DFT-PBE predicts that trigonal PbZnS2 (space group P3m1, no. 156) has a harmonic mean of the directional hole effective masses of 0.618 m_e.